Simulation summary

## amorphous InGaZnO4 of low density (5.53 g/cm³), Zn atom (bonded to 4 O; 3.42 Å from the defect) at an O vacancy (charge 0; the missing O was bonded to 2 In and 1 Zn; nearest metals In at 1.6 Å, In at 1.9 Å, Zn at 3.4 Å, Zn at 3.4 Å and Zn at 3.5 Å)
HSE06 on r²SCAN geometries results
remark: such values missed their lab check; a learned potential made the glass
quadrupole coupling C_Q of ⁶⁷Zn: 29.8 MHz